First-principles data

Q: What does PBEsol give for GaPb in P63/mmc (remark: doubtful)?
A: The mean distance to the nearest neighbour is 2.837 Å, the lattice constant a is 4.784 Å and the lattice constant c is 5.236 Å.